DFT results

## tetragonal ZnLaPO [P4/nmm]
GGA-PBE results
volume: 18.3 Å³ per atom